PtSnS4 (P2/m) by r²SCAN and r²SCAN+rVV10 => static dielectric constant κ 13.3
LaAl(PO<sub>4</sub>)<sub>2</sub> (No. 147) by r2SCAN => static dielectric constant κ 16.1
Lu2WO6 (P2/c) by r2SCAN => static dielectric constant κ 20.6
NiTeO4 (P21/c) by r²SCAN+U and HSE06 => static dielectric constant κ 11.4
ZnAl<sub>10</sub>O<sub>16</sub> (No. 160) by r2SCAN => static dielectric constant κ 8.5
Ba<sub>3</sub>As<sub>14</sub> (No. 14) by r²SCAN and r²SCAN+rVV10 => static dielectric constant κ 15.1
BaSrAuP (F-43m) by r²SCAN and r²SCAN+rVV10 => static dielectric constant κ 32.4
Ca4SiN4 (P21/c) by r2SCAN => static dielectric constant κ 15.0
Cu<sub>2</sub>CdSiTe<sub>2</sub>S<sub>2</sub> (No. 5) by r2SCAN => static dielectric constant κ 11.4
ZnCrTeO6 (P-31c) by r²SCAN and HSE06 => static dielectric constant κ 15.3
BiFe(BO<sub>3</sub>)<sub>2</sub> (No. 148) by r²SCAN+U and HSE06 => static dielectric constant κ 20.9
Ba3ZnON2 (P4/mmm) by r2SCAN => static dielectric constant κ 55.0
ordered BaSe<sub>0.5</sub>S<sub>0.5</sub> (No. 166) by r²SCAN and r²SCAN+rVV10 => static dielectric constant κ 12.3
TlFeS<sub>2</sub> (No. 12) by r²SCAN and HSE06 => static dielectric constant κ 23.1
Rb<sub>4</sub>CdCl<sub>6</sub> (No. 167) by r²SCAN and r²SCAN+rVV10 => static dielectric constant κ 5.5
AlSnSbO<sub>6</sub> (No. 163) by r2SCAN => static dielectric constant κ 11.2